Formula, Symmetry, Case, Functional, Computed gap between filled and empty levels [eV]
trigonal SnGeSi10, P3m1, "indium substituting for tin (InSn), 1 in 4", DFT-HSE06, 0.000